Calculated properties

| Formula | Symmetry | Functional | Result |
|---|---|---|---|
| La3MnPd12 | #123 | r2SCAN | Mn-site V_zz -0.07 ×10²¹ V/m²; manganese electric field gradient (EFG) asymmetry parameter 0.22; Mn quadrupolar coupling constant C_Q (absolute value) 0.522 MHz; max. NQR freq. (Mn) 0.155 MHz |
| NaSn(HPO4)F | #62 | r²SCAN+rVV10 | H-site V_zz 3.30 ×10²¹ V/m²; hydrogen electric field gradient (EFG) asymmetry parameter 0.11; H quadrupolar coupling constant C_Q (absolute value) 0.228 MHz; max. NQR freq. (H) 0.177 MHz; P-site V_zz 4.72 ×10²¹ V/m²; phosphorus electric field gradient (EFG) asymmetry parameter 0.63 |
| Zn2PAt | #122 | r²SCAN+rVV10 | Zn-site V_zz -14.2 ×10²¹ V/m²; zinc electric field gradient (EFG) asymmetry parameter 0.33; Zn quadrupolar coupling constant C_Q (absolute value) 41.9 MHz; max. NQR freq. (Zn) 12.3 MHz; P-site V_zz 0.54 ×10²¹ V/m²; phosphorus electric field gradient (EFG) asymmetry parameter 0.00 |
| Ti4Fe2In5 | #10 | r2SCAN | Fe-site V_zz -3.40 ×10²¹ V/m²; iron electric field gradient (EFG) asymmetry parameter 0.23 |